Simulation summary

Within ωB97M-V/C-PCM//B3LYP-D4, the reaction of F⁻(aq) with the low-k SiOCH model cluster SiF3-CH3 that breaks the Si–C bond (4 further explicit waters, etchant at 1 mol/L, an alternative to the lowest path found, associative path) (remark: this method missed its lab check; a structure keeps a stray imaginary mode) is found to have a ΔG‡(25 °C, largest rise from reactants or any earlier minimum) of 146.1 kJ/mol.
the aqueous cleavage of the Si-O bond of Si(OH)3-OAl(OH)3⁻ (a cluster model of a silicate of Al) by OH⁻ (3 further explicit waters, etchant at 1 mol/L, associative path) was studied in ωB97M-V/SMD//B3LYP-D4 (remark: this method missed its lab check; continuum solvation is poor at so high a charge; the metal has fewer neighbors than in many solids, so may react far more easily than its film; the metal may hold too few waters; forms with a further bridge, which can be much lower, were left out), where its ΔG‡(25 °C, largest rise from reactants or any earlier minimum) equals 74.5 kJ/mol and its log10 of the Eyring rate constant per bond (s⁻¹) at 25 °C and 1 M etchant equals -0.3.
Within r²SCAN-D4/SMD//B3LYP-D4, the wet-etch step in which HF in water breaks the Al-N bond of the AlN cluster model Al(OH)2(H2O)-NHAl(OH)2(H2O) (3 further explicit waters, etchant at 1 mol/L, a path on which the metal first binds the new group) (remark: this method missed its lab check; the metal has fewer neighbors than in many solids, so may react far more easily than its film; the metal may hold too few waters; ωB97M-V's barriers on metals are below measured ones; forms with a further bridge, which can be much lower, were left out) is found to have a ΔG‡(25 °C, largest rise from reactants or any earlier minimum) of 47.9 kJ/mol and a log10 of the Eyring rate constant per bond (s⁻¹) at 25 °C and 1 M etchant of 4.4.
the cleavage by aqueous H3PO4 of the Si–N bond of Si(OH)2-NH in cyclic Si(OH)2NH(SiH2NH)3, a cluster model for silicon nitride (3 further explicit waters, etchant at 1 mol/L, associative path) was studied in ωB97M-V/SMD//B3LYP-D4 (remark: this method missed its lab check; ωB97M-V's Si-N barriers are far below those from measured etch rates), where its ΔG‡(25 °C, largest rise from reactants or any earlier minimum) equals 38.4 kJ/mol, its log10 of the Eyring rate constant per bond (s⁻¹) at 25 °C and 1 M etchant equals 6.1 and its log k2 (Eyring, per bond, k2 in M⁻¹ s⁻¹, 25 °C, infinite dilution) equals 6.1.
the breaking of the Si-N bond of the SiN_x model cluster SiF3-NHSiH3 by the H3PO4/H3O⁺ pair in water (3 further explicit waters, etchant at 1 mol/L, its parts already together, associative path) was studied in r²SCAN-D4/SMD//B3LYP-D4 (remark: this method missed its lab check; ωB97M-V's Si-N barriers are far below those from measured etch rates), where its ΔG‡(25 °C, largest rise from reactants or any earlier minimum) equals 53.1 kJ/mol and its log10(k_Eyring/s⁻¹) per bond at 25 °C with 1 mol/L pre-associated etchant equals 3.5.
Within ωB97M-V/C-PCM//B3LYP-D4, the aqueous oxidation of the Ge-Si bond of Ge(OSiH3)2(SiH3)-SiH3 (a cluster model of SiGe under its native oxide) by HO2⁻ (3 further explicit waters, etchant at 1 mol/L, multistep oxidation) (remark: this method missed its lab check; ωB97M-V's barriers for Ge and SiGe are far above those from measured etch rates) is found to have a ΔG‡(25 °C, largest rise from reactants or any earlier minimum) of 35.3 kJ/mol and a log10 of the Eyring rate constant per bond (s⁻¹) at 25 °C and 1 M etchant of 6.6.
Within DLPNO-CCSD(T)/CBS//B3LYP-D4 plus ωB97M-V/SMD solvation, the aqueous reaction Si(NH2)F2-NH2 + F⁻ (Si–N cleavage, SiN_x cluster model) (3 further explicit waters, etchant at 1 mol/L, an alternative to the lowest path found, associative path) (remark: this method missed its lab check; ωB97M-V's Si-N barriers are far below those from measured etch rates) is found to have a ΔG‡(25 °C, largest rise from reactants or any earlier minimum) of 61.5 kJ/mol.
H2O2-mediated Sc–O bond scission in the Sc2O3 model cluster Sc(OH)2(H2O)-OSc(OH)2(H2O) in water without cleavage of the etchant's O–O bond (3 further explicit waters, etchant at 1 mol/L, an alternative to the lowest path found, a path on which the metal first binds the new group) was studied in ωB97M-V/C-PCM//B3LYP-D4 (remark: this method missed its lab check; the metal has fewer neighbors than in many solids, so may react far more easily than its film; the metal may hold too few waters; ωB97M-V's barriers on metals are below measured ones; forms with a further bridge, which can be much lower, were left out), where its ΔG‡(25 °C, largest rise from reactants or any earlier minimum) equals 71.7 kJ/mol.
the aqueous cleavage of the Si-Si bond of Si(SiH3)2(OH)-SiH3 (a cluster model of silicon) by water (3 further explicit waters, in pure water, associative path) was studied in ωB97M-V/C-PCM//B3LYP-D4 (remark: this method missed its lab check), where its ΔG‡(25 °C, largest rise from reactants or any earlier minimum) equals 115.5 kJ/mol and its log10(k_Eyring/s⁻¹) per bond at 25 °C in pure water equals -7.4.
the aqueous oxidation of the Ge-H bond of GeH2(GeH3)-H (a cluster model of germanium) by peracetic acid (3 further explicit waters, etchant at 1 mol/L, one-step oxidation) was studied in LC-ωPBE-D3(BJ)/SMD//B3LYP-D4 (remark: this method missed its lab check; B3LYP-D4 and ωB97M-V disagree, so the saddle may be misplaced; ωB97M-V's barriers for Ge and SiGe are far above those from measured etch rates), where its ΔG‡(25 °C, largest rise from reactants or any earlier minimum) equals 149.3 kJ/mol and its log10 of the Eyring rate constant per bond (s⁻¹) at 25 °C and 1 M etchant equals -13.4.
Within ωB97M-V/C-PCM//B3LYP-D4, the Ge-Ge bond-breaking attack of HF2⁻(aq) on the GeF3-GeH3 cluster model of germanium (3 further explicit waters, etchant at 1 mol/L, associative path) (remark: this method missed its lab check; B3LYP-D4 and ωB97M-V disagree, so the saddle may be misplaced; ωB97M-V's barriers for Ge and SiGe are far above those from measured etch rates) is found to have a ΔG‡(25 °C, largest rise from reactants or any earlier minimum) of 127.0 kJ/mol and a log10 of the Eyring rate constant per bond (s⁻¹) at 25 °C and 1 M etchant of -9.5.
the aqueous cleavage of the Si-N bond of Si(NHSiH3)(NH2)2-NHSiH3 (a cluster model of silicon nitride) by H3PO4 (3 further explicit waters, etchant at 1 mol/L, associative path) was studied in ωB97M-V/C-PCM//B3LYP-D4 (remark: this method missed its lab check; probably overstates the barrier, as another protonated group would leave first; ωB97M-V's Si-N barriers are far below those from measured etch rates), where its effective activation Gibbs energy at 25 °C (maximum rise above the lowest preceding minimum, reactants and off-path minima included) equals 55.6 kJ/mol and its log10 of the Eyring rate constant per bond (s⁻¹) at 25 °C and 1 M etchant equals 3.0.
Within LC-ωPBE-D3(BJ)/SMD//B3LYP-D4, the hydrolysis of the Si-Si bond in Si(OH)3-SiH3 (a cluster model of silicon) in aqueous solution (6 further explicit waters, in pure water, associative path) (remark: this method missed its lab check) is found to have a ΔG‡(25 °C, largest rise from reactants or any earlier minimum) of 100.8 kJ/mol and a log10(k_Eyring/s⁻¹) per bond at 25 °C in pure water of -4.9.
the aqueous oxidation of the Si-Si bond of Si(BH3⁻)(SiH3)(OH)-SiH3 (a cluster model of silicon with boron) by HO2⁻ (3 further explicit waters, etchant at 1 mol/L, multistep oxidation) was studied in PBE0-D3(BJ)/SMD//B3LYP-D4 (remark: this method missed its lab check; continuum solvation is poor at so high a charge), where its ΔG‡(25 °C, largest rise from reactants or any earlier minimum) equals 54.0 kJ/mol and its log10 of the Eyring rate constant per bond (s⁻¹) at 25 °C and 1 M etchant equals 3.3.
Si-C cleavage by HF(aq) in Si(OH)3-CH2SiH3 (cluster model for SiC or SiCO) (1 further explicit water, etchant at 1 mol/L, an alternative to the lowest path found, direct path with no adduct) was studied in ωB97M-V/SMD//B3LYP-D4 (remark: this method missed its lab check), where its ΔG‡(25 °C, largest rise from reactants or any earlier minimum) equals 177.8 kJ/mol.
Within PBE0-D3(BJ)/SMD//B3LYP-D4, the aqueous cleavage of the Sn-O bond of Sn(OH)3-OSn(OH)3 (a cluster model of SnO2) by OH⁻ (6 further explicit waters, etchant at 1 mol/L, hydrolysis) (remark: this method missed its lab check; rough, as its top isn't a saddle; the metal has fewer neighbors than in many solids, so may react far more easily than its film; the metal may hold too few waters; ωB97M-V's barriers on metals are below measured ones; forms with a further bridge, which can be much lower, were left out) is found to have a ΔG‡(25 °C, largest rise from reactants or any earlier minimum) of 28.7 kJ/mol and a log10 of the Eyring rate constant per bond (s⁻¹) at 25 °C and 1 M etchant of 7.8.
the aqueous cleavage of the Si-O bond of Si(OSi(OH)3)2(OH)-OSi(OH)3 (a cluster model of SiO2) by HF with H3O⁺ (3 further explicit waters, etchant at 1 mol/L, its parts already together, associative path) was studied in PBE0-D3(BJ)/SMD//B3LYP-D4 (remark: this method missed its lab check), where its ΔG‡(25 °C, largest rise from reactants or any earlier minimum) equals 66.5 kJ/mol and its log10(k_Eyring/s⁻¹) per bond at 25 °C with 1 mol/L pre-associated etchant equals 1.1.
aqueous-phase scission of the germanium–oxygen bond in Ge(OH)3-OGe(OH)3 (a molecular model for GeO2) by the Cl⁻ ion (3 further explicit waters, etchant at 1 mol/L, associative path) was studied in ωB97M-V/C-PCM//B3LYP-D4 (remark: this method missed its lab check), where its ΔG‡(25 °C, largest rise from reactants or any earlier minimum) equals 73.6 kJ/mol and its log10 of the Eyring rate constant per bond (s⁻¹) at 25 °C and 1 M etchant equals -0.1.
the aqueous cleavage of the Ge-H bond of GeH(GeH3)2-H (a cluster model of germanium) by water (helped by HF) (3 further explicit waters, etchant at 1 mol/L, direct path with no adduct) was studied in ωB97M-V/SMD//B3LYP-D4 (remark: this method missed its lab check; ωB97M-V's barriers for Ge and SiGe are far above those from measured etch rates), where its ΔG‡(25 °C, largest rise from reactants or any earlier minimum) equals 152.4 kJ/mol, its log10 of the Eyring rate constant per bond (s⁻¹) at 25 °C and 1 M etchant equals -13.9 and its log k2 (Eyring, per bond, k2 in M⁻¹ s⁻¹, 25 °C, infinite dilution) equals -13.9.
Within r²SCAN-D4/SMD//B3LYP-D4, neutral aqueous hydrolysis of Si(OH)3–OSi(OH)3 (a cluster mimicking SiO2) at the Si–O bond (no further explicit waters, etchant at 1 mol/L, associative path) (remark: this method missed its lab check) is found to have a ΔG‡(25 °C, largest rise from reactants or any earlier minimum) of 129.6 kJ/mol and a log10(k_Eyring/s⁻¹) per bond at 25 °C in pure water of -9.9.
Within ωB97M-V/SMD//B3LYP-D4, the Ge(SiH3)2(OH)-H + CH3CO3H reaction in water (Ge-H bond oxidation, SiGe cluster model) (3 further explicit waters, etchant at 1 mol/L, one-step oxidation) (remark: this method missed its lab check; B3LYP-D4 and ωB97M-V disagree, so the saddle may be misplaced; probably too high, as this functional overestimates saddles with a long O-O bond; ωB97M-V's barriers for Ge and SiGe are far above those from measured etch rates) is found to have a ΔG‡(25 °C, largest rise from reactants or any earlier minimum) of 126.6 kJ/mol, a log10 of the Eyring rate constant per bond (s⁻¹) at 25 °C and 1 M etchant of -9.4 and a log k2 (Eyring, per bond, k2 in M⁻¹ s⁻¹, 25 °C, infinite dilution) of -9.4.
the aqueous cleavage of the Si-F bond of Si(OH)3-F by water (helped by F⁻) (3 further explicit waters, etchant at 1 mol/L, associative path) was studied in DLPNO-CCSD(T)/CBS//B3LYP-D4 plus ωB97M-V/SMD solvation (remark: this method missed its lab check), where its ΔG‡(25 °C, largest rise from reactants or any earlier minimum) equals 66.7 kJ/mol and its log10 of the Eyring rate constant per bond (s⁻¹) at 25 °C and 1 M etchant equals 1.1.
Within ωB97M-V/SMD//B3LYP-D4, the attack of aqueous HF2⁻ on SiGe beneath its native oxide (modeled by the Si(OSiH3)3-GeH3 cluster) with rupture of the Si–Ge bond (3 further explicit waters, etchant at 1 mol/L, associative path) (remark: this method missed its lab check; B3LYP-D4 and ωB97M-V disagree, so the saddle may be misplaced; ωB97M-V's barriers for Ge and SiGe are far above those from measured etch rates) is found to have a ΔG‡(25 °C, largest rise from reactants or any earlier minimum) of 59.4 kJ/mol, a log10 of the Eyring rate constant per bond (s⁻¹) at 25 °C and 1 M etchant of 2.4 and a log k2 (Eyring, per bond, k2 in M⁻¹ s⁻¹, 25 °C, infinite dilution) of 2.4.
Within LC-ωPBE-D3(BJ)/SMD//B3LYP-D4, the aqueous cleavage of the Si-O bond of Si(OH)3-OH by NH3 (3 further explicit waters, etchant at 1 mol/L, an alternative to the lowest path found, associative path) (remark: this method missed its lab check) is found to have a ΔG‡(25 °C, largest rise from reactants or any earlier minimum) of 113.5 kJ/mol.